Relaxed structures from a DFT study of an O vacancy near the interface of SiO2 on the polar faces of Al0.25Ga0.75N

They can include metastable forms and reference structures, such as a clean host or a free molecule. Learned potentials proposed many of the starting structures, and made any amorphous part.

A reaction's end (Al20Ga59H7N75O72Si33, net moment 1 μB), relaxed in r2SCAN under constraints:
266
Lattice="11.4786 0 0 -0.4415 11.4701 0 0.8757 -0.6175 24.9292" pbc="T T T"
N 2.284 8.847 0.405
N 8.514 7.21 0.49
N 4.621 11.067 0.597
N 9.431 4.181 0.683
N 6.262 4.918 0.744
N 3.324 5.781 0.732
N 0.177 6.474 0.721
N 5.441 7.934 0.743
N 7.241 1.917 0.849
N 1.059 3.424 0.841
N 10.771 9.604 0.846
N 7.8 10.343 0.83
N 1.897 0.443 0.861
N 10.389 1.154 0.921
N 4.163 2.726 0.955
Ga 8.053 5.432 1.249
Ga 10.309 7.746 1.237
Ga 4.101 9.303 1.212
Ga 6.801 0.099 1.337
Ga 3.763 0.876 1.316
Ga 11.176 4.726 1.339
Ga 1.931 7.054 1.278
Ga 7.231 8.536 1.313
Al 1.068 10.093 1.293
Ga 9.028 2.415 1.396
Ga 2.817 4.018 1.399
Al 5.046 6.187 1.42
Al 9.494 10.881 1.436
Al 0.608 1.683 1.457
Ga 5.939 3.195 1.494
N 8.053 5.472 3.242
N 10.29 7.748 3.216
N 4.114 9.245 3.224
N 1.119 10.008 3.202
N 6.789 0.108 3.292
N 3.742 0.879 3.286
N 0.641 1.668 3.319
N 8.989 2.426 3.342
N 2.825 4.024 3.345
N 11.188 4.713 3.286
N 5.027 6.232 3.308
N 1.986 7.039 3.266
N 7.178 8.509 3.265
N 9.458 10.82 3.309
N 5.931 3.227 3.409
Ga 1.965 0.355 3.879
Ga 10.339 1.148 3.93
Ga 4.139 2.682 3.938
Ga 1.052 3.461 3.942
Ga 9.409 4.231 3.923
Al 6.343 4.993 3.932
Al 3.276 5.769 3.914
Ga 0.178 6.506 3.878
Ga 8.531 7.245 3.896
Al 5.44 8.01 3.869
Al 2.396 8.783 3.891
Ga 10.795 9.526 3.866
Ga 7.676 10.297 3.918
Ga 4.588 11.04 3.914
Ga 7.226 1.891 3.964
N 1.952 0.361 5.824
N 6.344 4.99 5.825
N 3.245 5.776 5.817
N 5.429 8.048 5.783
N 2.417 8.76 5.817
N 10.79 9.534 5.814
N 10.334 1.133 5.865
N 7.207 1.856 5.902
N 4.129 2.671 5.881
N 1.011 3.464 5.876
N 9.458 4.232 5.872
N 0.199 6.471 5.853
N 8.539 7.265 5.852
N 7.638 10.33 5.877
N 4.614 11.027 5.883
Al 1.94 7.002 6.426
Al 6.779 0.106 6.485
Ga 3.715 0.861 6.477
Ga 0.632 1.643 6.474
Ga 8.995 2.417 6.458
Ga 5.913 3.203 6.49
Ga 2.796 3.978 6.458
Al 11.199 4.716 6.454
Ga 8.098 5.482 6.521
Ga 5.026 6.266 6.503
Ga 10.319 7.763 6.463
Ga 7.191 8.525 6.499
Al 4.156 9.275 6.455
Ga 1.071 10.053 6.46
Ga 9.446 10.801 6.451
N 11.198 4.683 8.341
N 1.942 6.977 8.329
N 6.774 0.122 8.383
N 3.686 0.902 8.434
N 0.665 1.593 8.419
N 8.991 2.399 8.378
N 5.879 3.241 8.446
N 2.824 3.933 8.395
N 10.293 7.787 8.412
N 4.193 9.247 8.37
N 1.081 10.112 8.427
N 9.454 10.783 8.389
N 8.05 5.458 8.475
N 5.074 6.261 8.501
N 7.148 8.495 8.467
Al 4.13 2.69 8.945
Ga 0.132 6.478 8.949
Ga 2.394 8.776 8.921
Ga 10.324 1.118 8.977
Ga 7.221 1.922 9.027
Ga 1.045 3.406 9.041
Ga 9.431 4.179 9.022
Ga 3.288 5.7 9.034
Ga 7.672 10.296 9.005
Ga 4.573 11.058 9.031
Al 1.973 0.386 9.055
Al 6.333 4.964 9.136
Ga 8.53 7.254 9.109
Ga 10.793 9.552 9.08
Al 5.436 8.022 9.154
N 4.098 2.739 10.782
N 10.313 1.13 10.883
N 9.445 4.112 10.934
N 0.167 6.498 10.877
N 2.374 8.7 10.857
N 7.705 10.299 10.924
N 2.006 0.403 11.009
N 7.265 1.923 10.98
N 1.004 3.319 10.988
N 3.215 5.733 11.021
N 4.543 11.032 11.019
N 6.325 4.94 11.099
N 8.551 7.251 11.052
N 10.84 9.588 11.082
Al 1.889 6.966 11.191
N 5.354 8.086 11.151
Ga 6.803 0.12 11.526
Ga 3.821 1.014 11.526
Ga 11.209 4.682 11.527
Ga 9.445 10.841 11.539
Al 0.561 1.55 11.57
Al 9.031 2.378 11.561
Ga 5.83 3.089 11.578
Ga 1.191 10.063 11.579
Ga 2.76 3.903 11.655
Ga 8.171 5.414 11.663
Ga 7.23 8.546 11.687
Al 3.956 9.345 11.662
Ga 4.984 6.221 11.807
Ga 10.344 7.75 11.751
O 5.064 1.941 13.024
O 2.685 9.747 13.116
O 11.717 0.96 13.187
H 2.811 3.796 13.173
O 6.942 -0.07 13.298
O 9.309 2.131 13.254
O 11.379 5.13 13.274
H 10.547 7.86 13.267
O 8.681 5.237 13.384
O 7.532 8.909 13.459
O 4.981 6.022 13.635
O 9.089 11.033 13.739
Si 10.295 1.078 13.962
Si 7.505 10.404 14.043
Si 10.07 5.221 14.196
Si 5.186 2.226 14.64
O 3.24 7.662 14.612
Si 2.995 9.25 14.684
O 6.362 3.37 14.768
O 4.399 9.985 14.934
Si 4.121 6.333 14.963
O 3.704 2.671 15.116
O 10.138 3.989 15.237
O 2.989 5.194 15.248
O 10.073 6.537 15.18
O 10.61 1.441 15.503
O 5.577 0.972 15.572
O 6.925 10.463 15.565
O 1.133 3.218 15.689
Si 2.676 3.707 15.81
O 1.865 9.521 15.811
O 7.726 5.561 15.889
Si 5.373 10.874 15.87
Si 11.047 2.936 16.023
Si 7.099 4.044 16.06
O 5.014 6.566 16.34
Si 8.919 6.643 16.289
O 8.604 8.24 16.527
O 10.889 9.639 16.642
O 8.112 2.981 16.741
O 5.896 4.243 17.133
Si 0.937 9.357 17.15
O 2.987 3.708 17.375
Si 9.443 9.368 17.354
O 4.907 10.503 17.366
O 10.597 3.033 17.59
O 8.579 10.715 17.645
Si 5.553 5.734 17.664
O 9.433 6.149 17.746
O 1.02 7.882 17.872
Si 9.038 2.938 18.083
O 1.423 10.483 18.235
O 6.881 6.248 18.498
Si 3.095 4.547 18.728
O 4.347 5.585 18.721
O 9.857 8.882 18.849
O 8.838 1.56 18.883
O 1.772 5.466 18.907
Si 8.396 5.753 18.929
Si 4.915 10.947 18.922
Si 8.445 0.006 18.981
O 4.461 0.825 19.088
O 8.545 4.139 19.072
O 6.875 -0.12 19.219
Si 1.341 6.995 19.221
Si 1.677 -0.441 19.767
O 3.341 3.375 19.801
O 4.428 9.665 19.819
O 2.603 7.718 19.923
O 2.117 1.094 20.017
Si 3.59 1.801 20.07
O 11.558 6.838 20.25
Si 9.943 9.814 20.185
O 11.17 10.852 20.168
O 8.881 6.475 20.288
O 8.645 10.753 20.285
Si 3.229 8.989 20.693
O 2.094 10.133 20.8
Si 10.176 7.097 21.049
H 5.106 6.222 21.331
O 10.055 8.69 21.319
O 4.413 1.876 21.452
O 5.734 -0.3 22.148
O 3.533 8.449 22.214
Si 5.291 1.175 22.595
O 10.094 6.45 22.564
O 5.336 4.231 23.237
O 2.935 5.36 23.249
O 5.914 8.501 23.241
O 6.5 1.985 23.313
O 11.588 4.307 23.323
O 1.269 7.525 23.344
O 10.26 1.961 23.359
O 8.835 4.13 23.387
O 7.415 6.226 23.424
O 1.562 0.943 23.51
O 8.683 8.337 23.541
Si 2.577 8.43 23.54
Ga 5.976 10.27 23.542
O 7.704 10.848 23.541
O 2.095 9.977 23.594
O 10.316 10.379 23.582
Ga 7.042 3.778 23.699
Ga 1.195 5.715 23.688
Si 8.954 6.757 23.681
O 4.144 0.789 23.752
Si 10.272 3.502 23.794
Ga 11.297 0.608 23.871
Si 4.409 5.373 23.855
Si 6.058 7.076 23.899
Si 2.755 0.034 24.037
Si 8.858 9.859 23.983
H 1.932 2.763 24.746
H 8.064 1.286 24.753
H 11.592 9.043 24.751
H 5.118 2.151 24.871

A reaction's end (Al20Ga59H7N75O72Si33, net moment 1 μB), relaxed in r2SCAN:
266
Lattice="11.4786 0 0 -0.4415 11.4701 0 0.8757 -0.6175 24.9292" pbc="T T T"
N 2.28 8.846 0.398
N 8.516 7.208 0.488
N 4.623 11.083 0.604
N 9.43 4.177 0.683
N 6.265 4.912 0.744
N 0.169 6.474 0.72
N 5.425 7.915 0.682
N 1.05 3.417 0.847
N 3.296 5.762 0.751
N 10.77 9.601 0.848
N 7.794 10.338 0.826
N 1.898 0.443 0.862
N 10.384 1.147 0.923
N 7.241 1.916 0.854
N 4.157 2.724 0.963
Ga 8.053 5.43 1.249
Ga 10.302 7.747 1.241
Ga 4.113 9.293 1.171
Ga 6.803 0.098 1.348
Ga 3.761 0.875 1.328
Ga 11.172 4.724 1.342
Ga 1.918 7.059 1.283
Ga 7.206 8.527 1.291
Al 1.067 10.093 1.293
Ga 9.027 2.412 1.399
Ga 2.804 3.999 1.423
Al 5.04 6.192 1.389
Al 9.489 10.874 1.436
Al 0.602 1.676 1.461
Ga 5.936 3.191 1.497
N 8.051 5.469 3.241
N 10.286 7.745 3.218
N 4.114 9.24 3.205
N 1.116 10.006 3.201
N 6.788 0.105 3.298
N 3.738 0.876 3.294
N 0.637 1.664 3.322
N 8.987 2.424 3.344
N 11.185 4.711 3.288
N 5.022 6.229 3.29
N 1.981 7.037 3.266
N 7.17 8.504 3.252
N 9.454 10.815 3.309
N 5.928 3.224 3.412
N 2.819 4.017 3.36
Ga 1.962 0.351 3.883
Ga 10.334 1.143 3.932
Ga 4.138 2.677 3.947
Ga 1.044 3.456 3.95
Ga 9.405 4.229 3.924
Al 6.336 4.993 3.924
Al 3.275 5.768 3.91
Ga 0.173 6.504 3.881
Ga 8.524 7.244 3.891
Al 5.434 8.006 3.858
Al 2.398 8.782 3.885
Ga 10.793 9.524 3.866
Ga 7.671 10.288 3.915
Ga 4.585 11.031 3.909
Ga 7.224 1.889 3.967
N 1.949 0.358 5.827
N 6.34 4.989 5.82
N 3.243 5.774 5.814
N 8.535 7.263 5.848
N 5.426 8.045 5.776
N 2.416 8.758 5.813
N 10.788 9.531 5.814
N 10.331 1.13 5.866
N 7.204 1.854 5.904
N 4.128 2.668 5.887
N 1.006 3.461 5.881
N 9.454 4.231 5.873
N 0.196 6.469 5.855
N 7.635 10.325 5.874
N 4.611 11.024 5.881
Al 1.938 7.001 6.424
Al 6.776 0.102 6.483
Ga 3.713 0.857 6.478
Ga 0.628 1.64 6.476
Ga 8.992 2.414 6.458
Ga 5.911 3.203 6.491
Ga 2.793 3.976 6.458
Al 11.195 4.714 6.457
Ga 8.093 5.48 6.519
Ga 5.023 6.264 6.501
Ga 10.315 7.761 6.461
Ga 7.186 8.522 6.496
Al 4.154 9.272 6.452
Ga 1.069 10.05 6.459
Ga 9.442 10.797 6.45
N 11.195 4.682 8.342
N 1.94 6.975 8.327
N 6.771 0.119 8.381
N 3.684 0.899 8.435
N 0.662 1.591 8.421
N 8.989 2.397 8.379
N 5.877 3.24 8.446
N 2.822 3.932 8.395
N 10.29 7.785 8.411
N 4.191 9.244 8.367
N 1.079 10.11 8.426
N 9.45 10.781 8.388
N 8.047 5.457 8.473
N 5.072 6.259 8.499
N 7.145 8.493 8.464
Al 4.128 2.688 8.944
Ga 0.13 6.477 8.948
Ga 2.393 8.773 8.919
Ga 10.321 1.115 8.977
Ga 7.219 1.92 9.026
Ga 1.043 3.405 9.041
Ga 9.428 4.178 9.023
Ga 3.286 5.698 9.034
Ga 7.669 10.294 9.004
Ga 4.571 11.055 9.03
Al 1.97 0.384 9.053
Al 6.331 4.963 9.136
Ga 8.527 7.253 9.107
Ga 10.79 9.55 9.078
Al 5.433 8.02 9.153
N 4.096 2.737 10.782
N 10.311 1.128 10.883
N 9.443 4.111 10.934
N 0.165 6.498 10.875
N 2.372 8.698 10.856
N 7.703 10.298 10.923
N 2.003 0.401 11.008
N 7.264 1.922 10.979
N 1.002 3.318 10.988
N 3.213 5.732 11.021
N 4.541 11.03 11.019
N 6.324 4.94 11.1
N 8.548 7.25 11.05
N 5.353 8.085 11.149
N 10.838 9.586 11.081
Al 1.887 6.964 11.19
Ga 6.802 0.119 11.526
Ga 3.819 1.012 11.523
Ga 11.207 4.681 11.526
Ga 9.443 10.839 11.539
Al 0.56 1.548 11.569
Al 9.03 2.377 11.561
Ga 5.829 3.088 11.578
Ga 1.188 10.061 11.575
Ga 2.759 3.901 11.655
Ga 8.169 5.414 11.664
Ga 10.341 7.748 11.75
Ga 7.228 8.545 11.687
Al 3.955 9.343 11.663
Ga 4.983 6.221 11.807
O 5.071 1.946 13.025
O 2.69 9.741 13.116
O 11.716 0.959 13.187
H 2.811 3.795 13.174
O 6.942 -0.072 13.298
O 9.309 2.131 13.254
O 11.383 5.133 13.271
H 10.545 7.86 13.265
O 8.685 5.241 13.384
O 7.531 8.908 13.458
O 4.983 6.03 13.636
O 9.089 11.033 13.739
Si 10.295 1.078 13.962
Si 7.504 10.403 14.043
Si 10.075 5.224 14.196
Si 5.194 2.232 14.64
O 3.245 7.668 14.629
Si 2.997 9.255 14.687
O 6.368 3.377 14.771
O 4.397 9.997 14.938
Si 4.126 6.336 14.969
O 3.71 2.674 15.115
O 10.145 3.99 15.234
O 2.993 5.197 15.245
O 10.08 6.538 15.182
O 10.614 1.443 15.503
O 5.588 0.98 15.574
O 6.926 10.463 15.566
O 1.14 3.217 15.689
Si 2.683 3.71 15.809
O 1.863 9.533 15.809
O 7.735 5.561 15.893
Si 5.376 10.882 15.873
Si 11.054 2.937 16.021
Si 7.107 4.045 16.065
O 5.022 6.561 16.345
Si 8.926 6.644 16.292
O 8.608 8.241 16.526
O 10.888 9.649 16.644
O 8.121 2.98 16.741
O 5.908 4.242 17.142
Si 0.937 9.37 17.149
O 2.998 3.716 17.373
Si 9.443 9.371 17.354
O 4.909 10.516 17.371
O 10.606 3.036 17.588
O 8.574 10.716 17.647
Si 5.562 5.733 17.671
O 9.443 6.155 17.749
O 1.024 7.897 17.874
Si 9.048 2.939 18.083
O 1.423 10.497 18.233
O 6.892 6.25 18.503
Si 3.099 4.557 18.727
O 4.357 5.585 18.73
O 9.856 8.883 18.849
O 8.854 1.562 18.886
O 1.777 5.48 18.895
Si 8.407 5.755 18.932
Si 4.916 10.962 18.926
Si 8.447 0.011 18.983
O 4.457 0.837 19.094
O 8.556 4.141 19.071
O 6.875 -0.099 19.22
Si 1.35 7.007 19.218
Si 1.675 -0.436 19.768
O 3.326 3.384 19.803
O 4.432 9.679 19.823
O 2.614 7.726 19.92
O 2.114 1.099 20.026
Si 3.583 1.813 20.073
Si 9.942 9.815 20.185
O 11.168 10.855 20.166
O 8.895 6.471 20.294
O 11.571 6.847 20.252
O 8.642 10.752 20.286
Si 3.235 8.998 20.694
O 2.093 10.136 20.798
Si 10.188 7.099 21.051
O 10.058 8.692 21.319
O 4.407 1.9 21.455
O 5.742 -0.278 22.14
O 3.536 8.459 22.217
H 5.235 6.509 22.512
Si 5.286 1.19 22.59
O 10.114 6.455 22.569
O 2.917 5.339 23.247
O 6.501 1.988 23.313
O 5.34 4.218 23.293
O 11.592 4.297 23.322
O 1.274 7.523 23.334
O 5.92 8.574 23.296
O 10.264 1.951 23.361
O 8.843 4.118 23.379
O 7.442 6.212 23.409
O 1.562 0.947 23.515
O 8.682 8.338 23.534
Si 2.574 8.437 23.538
O 7.729 10.874 23.535
O 2.088 9.981 23.593
Ga 5.99 10.336 23.56
O 10.328 10.366 23.589
O 4.143 0.792 23.748
Ga 7.06 3.767 23.715
Ga 1.174 5.72 23.689
Si 8.968 6.76 23.681
Si 10.277 3.491 23.794
Si 6.063 7.078 23.764
Ga 11.299 0.598 23.875
Si 4.361 5.308 23.893
Si 2.756 0.037 24.039
Si 8.86 9.859 23.981
H 8.07 1.279 24.758
H 1.928 2.756 24.752
H 11.588 9.044 24.753
H 5.105 2.152 24.879

A reaction's end (Al20Ga59H7N75O72Si33, net moment 1 μB), relaxed in r2SCAN:
266
Lattice="11.4786 0 0 -0.4415 11.4701 0 0.8757 -0.6175 24.9292" pbc="T T T"
N 2.284 8.842 0.406
N 8.514 7.213 0.489
N 4.619 11.069 0.599
N 9.428 4.184 0.681
N 6.258 4.922 0.74
N 3.323 5.779 0.73
N 0.176 6.475 0.722
N 7.239 1.92 0.848
N 1.056 3.424 0.843
N 5.444 7.939 0.75
N 10.77 9.607 0.845
N 7.799 10.345 0.832
N 1.897 0.443 0.858
N 10.385 1.156 0.919
N 4.16 2.726 0.954
Ga 8.05 5.434 1.246
Ga 10.309 7.749 1.238
Ga 4.098 9.305 1.215
Ga 6.799 0.102 1.337
Ga 3.76 0.877 1.319
Ga 11.174 4.727 1.338
Ga 1.93 7.054 1.278
Ga 7.233 8.539 1.317
Al 1.069 10.092 1.29
Ga 9.026 2.418 1.395
Ga 2.814 4.017 1.398
Al 5.044 6.19 1.421
Al 9.494 10.883 1.435
Al 0.606 1.684 1.454
Ga 5.937 3.198 1.49
N 8.051 5.473 3.24
N 10.289 7.749 3.217
N 4.113 9.246 3.226
N 1.118 10.008 3.2
N 6.787 0.109 3.292
N 3.74 0.88 3.287
N 0.639 1.669 3.316
N 8.987 2.428 3.341
N 2.824 4.026 3.345
N 11.186 4.714 3.285
N 5.025 6.233 3.309
N 1.985 7.039 3.266
N 7.178 8.51 3.268
N 9.457 10.821 3.308
N 5.929 3.228 3.406
Ga 1.963 0.355 3.879
Ga 10.338 1.149 3.929
Ga 4.138 2.683 3.938
Ga 1.05 3.461 3.94
Ga 9.407 4.232 3.922
Al 6.341 4.994 3.931
Al 3.274 5.77 3.915
Ga 0.176 6.506 3.878
Ga 8.53 7.246 3.897
Al 5.439 8.012 3.87
Al 2.394 8.783 3.891
Ga 10.794 9.528 3.865
Ga 7.675 10.299 3.919
Ga 4.586 11.042 3.914
Ga 7.224 1.893 3.963
N 1.95 0.361 5.823
N 6.342 4.991 5.825
N 3.243 5.776 5.817
N 5.428 8.048 5.784
N 2.415 8.76 5.817
N 10.789 9.534 5.814
N 10.332 1.133 5.864
N 7.204 1.857 5.901
N 4.128 2.671 5.881
N 1.009 3.465 5.875
N 9.456 4.233 5.871
N 0.198 6.471 5.853
N 8.538 7.265 5.852
N 7.636 10.331 5.877
N 4.612 11.028 5.883
Al 1.938 7.003 6.426
Al 6.777 0.106 6.485
Ga 3.713 0.862 6.476
Ga 0.63 1.644 6.473
Ga 8.993 2.417 6.457
Ga 5.911 3.204 6.49
Ga 2.794 3.978 6.458
Al 11.197 4.716 6.453
Ga 8.096 5.482 6.521
Ga 5.024 6.266 6.503
Ga 10.318 7.764 6.462
Ga 7.189 8.526 6.499
Al 4.154 9.275 6.454
Ga 1.069 10.054 6.46
Ga 9.444 10.802 6.45
N 11.196 4.683 8.34
N 1.94 6.977 8.328
N 6.772 0.122 8.382
N 3.684 0.902 8.433
N 0.663 1.593 8.418
N 8.989 2.399 8.377
N 5.877 3.241 8.446
N 2.822 3.933 8.394
N 10.291 7.787 8.412
N 4.191 9.247 8.369
N 1.079 10.112 8.427
N 9.452 10.783 8.388
N 8.048 5.458 8.475
N 5.073 6.261 8.501
N 7.146 8.495 8.466
Al 4.128 2.69 8.944
Ga 0.13 6.478 8.949
Ga 2.393 8.776 8.92
Ga 10.322 1.118 8.977
Ga 7.219 1.922 9.026
Ga 1.043 3.406 9.04
Ga 9.429 4.179 9.022
Ga 3.286 5.7 9.034
Ga 7.67 10.297 9.004
Ga 4.571 11.058 9.031
Al 1.971 0.386 9.054
Al 6.331 4.964 9.136
Ga 8.529 7.254 9.108
Ga 10.791 9.553 9.08
Al 5.434 8.022 9.153
N 4.096 2.738 10.781
N 10.311 1.129 10.882
N 9.443 4.112 10.933
N 0.165 6.498 10.876
N 2.372 8.699 10.856
N 7.703 10.299 10.923
N 2.003 0.402 11.009
N 7.263 1.923 10.98
N 1.002 3.319 10.987
N 3.213 5.733 11.021
N 4.54 11.031 11.019
N 6.323 4.94 11.099
N 8.549 7.25 11.051
N 10.838 9.587 11.082
Al 1.887 6.966 11.19
N 5.352 8.085 11.15
Ga 6.801 0.119 11.525
Ga 3.819 1.014 11.527
Ga 11.207 4.681 11.527
Ga 9.443 10.84 11.538
Al 0.559 1.549 11.57
Al 9.029 2.378 11.56
Ga 5.827 3.088 11.578
Ga 1.189 10.062 11.58
Ga 2.758 3.902 11.654
Ga 8.168 5.414 11.662
Ga 7.228 8.545 11.686
Al 3.954 9.344 11.661
Ga 4.982 6.221 11.807
Ga 10.342 7.75 11.751
O 5.06 1.938 13.023
O 2.679 9.744 13.115
O 11.714 0.959 13.187
H 2.809 3.795 13.172
O 6.94 -0.072 13.297
O 9.306 2.13 13.254
O 11.376 5.129 13.273
H 10.545 7.86 13.266
O 8.678 5.234 13.383
O 7.531 8.907 13.457
O 4.977 6.023 13.636
O 9.087 11.032 13.737
Si 10.292 1.076 13.961
Si 7.503 10.402 14.041
Si 10.067 5.219 14.196
Si 5.182 2.222 14.639
O 3.233 7.66 14.614
Si 2.989 9.248 14.683
O 6.357 3.367 14.767
O 4.394 9.982 14.928
Si 4.115 6.331 14.965
O 3.699 2.666 15.113
O 10.136 3.987 15.237
O 2.984 5.19 15.245
O 10.068 6.535 15.179
O 10.606 1.439 15.503
O 5.573 0.967 15.571
O 6.921 10.459 15.562
O 1.129 3.213 15.689
Si 2.673 3.703 15.808
O 1.859 9.522 15.81
O 7.72 5.559 15.887
Si 5.369 10.869 15.866
Si 11.043 2.933 16.023
Si 7.094 4.042 16.059
O 5.005 6.561 16.344
Si 8.913 6.641 16.287
O 8.598 8.237 16.524
O 10.881 9.64 16.639
O 8.108 2.98 16.738
O 5.891 4.239 17.133
Si 0.929 9.354 17.147
O 2.987 3.704 17.372
Si 9.436 9.367 17.351
O 4.903 10.492 17.361
O 10.592 3.03 17.589
O 8.57 10.713 17.643
Si 5.546 5.729 17.667
O 9.428 6.147 17.744
O 1.009 7.877 17.864
Si 9.033 2.935 18.081
O 1.415 10.476 18.236
O 6.876 6.244 18.498
Si 3.088 4.543 18.727
O 4.343 5.576 18.727
O 9.85 8.881 18.846
O 8.831 1.557 18.881
O 1.763 5.461 18.898
Si 8.392 5.75 18.927
Si 4.905 10.944 18.914
Si 8.435 0.004 18.978
O 4.449 0.822 19.067
O 8.541 4.136 19.07
O 6.864 -0.12 19.214
Si 1.335 6.991 19.211
Si 1.669 -0.451 19.77
O 3.323 3.367 19.799
O 4.416 9.667 19.819
O 2.602 7.712 19.904
O 2.117 1.081 20.026
Si 3.586 1.794 20.059
O 11.556 6.839 20.247
Si 9.933 9.813 20.182
O 11.16 10.853 20.165
O 8.879 6.472 20.286
O 8.633 10.75 20.282
Si 3.221 8.978 20.687
O 2.077 10.113 20.801
Si 10.172 7.097 21.046
O 10.047 8.69 21.316
O 4.432 1.87 21.428
O 5.738 -0.297 22.152
O 3.527 8.421 22.202
Si 5.292 1.179 22.59
O 10.091 6.453 22.562
H 2.614 3.115 22.898
O 5.33 4.263 23.208
O 2.946 5.467 23.246
O 5.909 8.503 23.242
O 6.49 2.002 23.311
O 11.584 4.322 23.322
O 10.266 1.969 23.352
O 8.831 4.134 23.386
O 7.414 6.231 23.425
O 1.241 7.548 23.353
O 1.553 0.916 23.5
O 8.677 8.34 23.541
Si 2.577 8.419 23.535
Ga 5.973 10.272 23.547
O 7.7 10.852 23.547
O 2.127 9.973 23.589
O 10.311 10.379 23.581
O 4.138 0.8 23.742
Ga 7.032 3.795 23.691
Ga 1.184 5.735 23.689
Si 8.954 6.761 23.68
Si 10.271 3.508 23.791
Ga 11.289 0.608 23.87
Si 4.415 5.396 23.863
Si 6.062 7.084 23.91
Si 2.759 0.03 24.033
Si 8.854 9.86 23.985
H 1.944 2.776 24.744
H 8.063 1.289 24.752
H 11.593 9.04 24.75
H 5.112 2.149 24.869
